Computed values

formula	space group	method	result
RbCdRuCl6	C2	r2SCAN+rVV10 shifted to the HSE06 gap	refractive index n at 589 nm for polarisation normal to (100) 1.85; nc(589 nm) 2.07; refractive index nb at 589 nm 2.20
Na4MgU3N8	R-3m	r2SCAN shifted to the HSE06 gap	refractive index for 589 nm light polarised normal to the c axis 2.81; nc(589 nm) 2.25
K3Pr2DyTe6	C2/m	r2SCAN+rVV10 shifted to the HSE06 gap	index of refraction at 589 nm for light polarized perpendicular to the ab-plane 2.61; refractive index nb at 589 nm 2.95; RI at 589 nm (along a) 2.95
In2Te2S	I41md	r2SCAN+rVV10 shifted to the HSE06 gap	refractive index for 589 nm light polarised normal to the c axis 2.99; nc(589 nm) 2.69